First-principles data

When Sn_S in orthorhombic antimony sulfide (Wyckoff 4c, CN = 3 (Sb), d_avg = 2.75 Å) is calculated with HSE, the dNN(Sn–S) at q = +6 is 2.47 Å, the Sn dopant offset from the lattice site at q = +6 is 0.73 Å, the dNN(Sn–S) at q = +4 is 2.53 Å, the Sn dopant offset from the lattice site at q = +4 is 1.57 Å, the dNN(Sn–S) at q = 0 is 2.58 Å and the Sn dopant offset from the lattice site at q = 0 is 0.73 Å.